First-principles data

Compound & Space group & Case & Method & Remark & DOS near E_F (about ±0.4 eV) [states/eV per atom] \\
\hline
Y7Ni2TeSe & Imm2 & +0.5% axial strain in the [001] direction & SOGGA & doubtful: the average over energy may be far from the value at the Fermi level itself, and can even change the other way & 0.931 \\